First-principles data

| crystal | space group | system | functional | remark | E_form [eV] |
|---|---|---|---|---|---|
| Fr₂RbBiF₆ | No. 225 | neutral Rb antisite on the Fr site (Rb_Fr), 40-atom simulation cell, with respect to the elemental phases | DFT-HSE06 | doubtful: it includes the strain energy of another functional's geometry | 0.10 |
| Ta₂O₅ | No. 65 | neutral P interstitial defect (Pᵢ), 28-atom simulation cell, with respect to the elemental phases | DFT-HSE06 | doubtful: it includes the strain energy of another functional's geometry | 3.51 |